Calculated properties

We ran G0W0@ωB97X-D3(BJ)//ωB97X-D3(BJ) on gaseous GeH(OMe)3 (name: trimethoxygermane) (remark: not checked against measurements) and found that its negative of the energy of occupied level 13 relative to vacuum, counted from the highest, degenerate levels grouped is 22.2 eV, its negative of the energy of occupied level 14 relative to vacuum, counted from the highest, degenerate levels grouped is 22.7 eV, its negative of the energy of occupied level 15 relative to vacuum, counted from the highest, degenerate levels grouped is 30.6 eV and its negative of the energy of occupied level 16 relative to vacuum, counted from the highest, degenerate levels grouped is 31.4 eV.